DFT results

HSE predicts that SrCa2SnTe4 (space group Pmm2) has a calculated VBM–CBM gap of 1.11 eV. HSE predicts that LiNiScWO6 (space group R3) has a total magnetic moment per atom of 0.00 Bohr magnetons per atom.